intermetallic SrAg5In, (100) film, about 7 Å thick | GGA-PBEsol | calculated energy band gap 0.00 eV
mercurous sulfate (P2/c, no. 13) | r2SCAN+D3(BJ) | calculated energy band gap 2.32 eV
intermetallic FeCoNi4 (Pmm2, no. 25), (110)-oriented surface, 6.0 Å film | HSE | calculated energy band gap 0.00 eV
CrFe2Pt9 (P4/mmm) | GGA-PBEsol | calculated energy band gap 0.00 eV
intermetallic Rh3PtAl4 (P4/mmm, no. 123) | HSE | calculated energy band gap 0.00 eV
ordered ZnGe0.5Si0.5As2 (I-4, no. 82) | PBEsol+D3(BJ) | calculated energy band gap 0.70 eV
WPt4Cu3 (I4/mmm), (100) surface, 5.8 Å film | LDA | calculated energy band gap 0.00 eV
intermetallic LaYMn2Al6 (Fm-3m, no. 225) | HSE | calculated energy band gap 0.00 eV
L21 TiCo2Al, (110)-oriented surface, 8.1 Å film | PBEsol+DMFT | calculated energy band gap 0.00 eV
intermetallic La2Pt2In (P4/mbm, no. 127) | r2SCAN-L | calculated energy band gap 0.00 eV
In3P2As (Pmm2, no. 25) | r2SCAN+D4 | calculated energy band gap 0.66 eV
lanthanum rhodium selenide La3RhSe2, (001) film, about 9 Å thick (on the ordered crystal's own axes), with Te for the outermost Se | GGA-PBEsol | calculated energy band gap 0.00 eV
Bi2Ge2O7 (C2/m, no. 12) | M06 | calculated energy band gap 3.82 eV
intermetallic ScAuAg (P4/mmm, no. 123) | HSE12s | calculated energy band gap 0.00 eV
intermetallic Mo2Al (P-3m1, no. 164) | HSE12s | calculated energy band gap 0.00 eV
intermetallic Sc3HfCu2 (P4mm, no. 99), (110)-oriented surface, 4.5 Å film | GGA-PBEsol | calculated energy band gap 0.00 eV
intermetallic Mg4AgIn5 (P4/mmm, no. 123), (110)-oriented surface, 9.1 Å film | LDA | calculated energy band gap 0.00 eV
MgCd2STeSe (C2/c, no. 15) | HSE | calculated energy band gap 0.68 eV
Rb3K3Cd6As5P (P31m, no. 157) | r²SCAN | calculated energy band gap 0.25 eV
intermetallic NbW (Cmmm, no. 65), (010)-oriented surface, 4.5 Å film | HSE | calculated energy band gap 0.00 eV
Hf4NbC2N3 (Cm) | HSE12s | calculated energy band gap 0.00 eV
SRO (P6_3/mmc, no. 194) | HSE | calculated energy band gap 0.00 eV; vs expt.: SrRuO3 (phase not stated): band gap 0 eV (metallic, no gap)
intermetallic CaPd4Sn2 (I4/mcm, no. 140), (101)-oriented surface, 8.7 Å film | optPBE-vdW | calculated energy band gap 0.00 eV
intermetallic WCr2 (P6_3/mmc, no. 194), (10-10)-oriented surface, 4.1 Å film | HISS | calculated energy band gap 0.00 eV
ordered Mg0.5Zn0.5S0.75Te0.25 (Cm, no. 8), (010)-oriented surface, 4.0 Å film | HSE | calculated energy band gap 4.04 eV
HfSn3Te4 (I4mm) | HSE | calculated energy band gap 0.00 eV
SrHN (I4mm) | LDA | calculated energy band gap 1.65 eV
indium manganese vanadium fluoride InMnVF6 (P312, no. 149), (11-20)-oriented surface, 5.5 Å film | HSE (remark: doubtful: the cells may differ in a second way, such as a distortion that only some of them made, so their differences needn't come from the stated change) | calculated energy band gap 4.01 eV
Sr2BaBN3 (P4/mmm, no. 123) | GGA-PBEsol | calculated energy band gap 0.00 eV
magnesium gold antimonide MgAuSb, (110) film, about 11 Å thick (on the ordered crystal's own axes) | GGA-PBEsol | calculated energy band gap 0.00 eV
intermetallic WIr3, (100) film, about 9 Å thick ({0001} on the underlying hexagonal axes), with Ni for the outermost Ir | HISS | calculated energy band gap 0.00 eV
CdZnPb2As4 (I-4) | r²SCAN | calculated energy band gap 0.00 eV